{"formula": "Cd3BeTe4", "sg": "P-43m, #215", "xc": "HSE", "calculated electronic band gap [eV]": 2.10}
{"formula": "KZnSb", "sg": "P63/mmc, #194", "xc": "r2SCAN, of the electrons alone, at long wavelengths", "linear birefringence": 1.263, "index of refraction (n)": 3.063}